Calculated properties

rMS-RPBEl run on calcium iridium oxide (Ca4IrO6) [R-3c], Ag dopant on an Ir site, 1 of 4 replaced (remark: doubtful: the moment doesn't fit the electron count, so bands are partly filled on this k-mesh) finished: net μ_spin per cell = 4.36 Bohr magnetons, largest local spin magnetic moment μ_spin = 0.797 Bohr magnetons
LDA run on Ir2WMoZr2Hf2 [P-4m2] finished: near-Fermi-level density of states (DOS, window half-width ≈ 0.4 eV) = 0.730 states/eV per atom, enthalpy of mixing ΔH_mix from the F-43m end members HfZrMoIr and HfZrWIr = 0.125 meV/atom
PET-OMat-S (machine-learned potential) run on WTaSe3Te [Imm2], neutral vacant Se site (site 2 of 3), pure-element reservoirs, 24-atom supercell (remark: doubtful: it includes the strain energy of another functional's geometry) finished: E_form = 3.35 eV
HSE12s run on cobalt gold antimonide (Co3AuSb12) [R-3] finished: near-Fermi-level density of states (DOS, window half-width ≈ 0.4 eV) = 0.290 states/eV per atom
r²SCAN run on Pb6S5Te [C2/m] (remark: doubtful) finished: hole effective mass (harmonic mean over directions) = 0.148 mₑ
r²SCAN run on Rh3Pd [P4/mmm], (110) surface, 5.7 Å film finished: surface energy σ = 2.34 J m-2
r2SCAN+rVV10 run on cobalt iodide (CoI3) [C2/m], neutral vacant Co site, supercell size: 32 atoms finished: average outward displacement of the defect's nearest neighbors = 0.129 Å, largest displacement of a host atom = 0.159 Å
LDA+SOC run on intermetallic Cu10Hg4AlGa [Cmmm] (remark: doubtful: the cell and its end members may not have kept one structure) finished: enthalpy of mixing ΔH_mix from the I4/mmm end members Cu5Hg2Al and Cu5Hg2Ga = 0.078 meV/atom